Li2PbGeTeS2Se (space group Cm) / hybrid DFT (HSE06) / cell volume per atom 23.7 Å³/atom